Within DFT (PBE), TiWRu2 in #51 (cell parameters taken from TiTaRu2) is found to have a density of electronic states g(E) within roughly 0.2 eV on either side of the Fermi level of 0.641 states/eV per atom. Within DFT (PBE), α-aluminium is found to have a density of electronic states g(E) within roughly 0.2 eV on either side of the Fermi level of 0.390 states/eV per atom, a mean Fermi speed of 15.01 10⁵ m/s, a modulus of rigidity (Hill average) of 36.56 GPa, a Hill-averaged Young's modulus of 96.03 GPa, a stiffness matrix element C11 of 128.6 GPa and a stiffness matrix element C12 of 64.27 GPa. As measured, it has a shear modulus of 26.2 GPa (fcc, 99.996 mass% purity), a Young's modulus of 70 GPa (bulk), a C11 of 108.2 GPa (fcc) and a C12 of 60.9 GPa (fcc, single crystal, 298 K). Within DFT (PBEsol), Hf2RuNiSi2 in #166 (pressure: 1.5 GPa) is found to have a density of electronic states g(E) within roughly 0.2 eV on either side of the Fermi level of 0.275 states/eV per atom. A two-dimensional crystal of MnFeSSe (uniaxial strain ε_yy = +1.2%, y in-plane and ⊥ shortest lattice vector) was studied in DFT (PBEsol) (remark: doubtful), where its density of electronic states g(E) within roughly 0.2 eV on either side of the Fermi level equals 0.516 states/eV per atom, its spin polarization near the Fermi level equals -11.79 %, its maximum local spin moment equals 2.431 μB, its strain energy per atom equals 0.208 meV atom⁻¹ and its σ_2D (uniaxial, tensile positive) equals 0.234 N/m.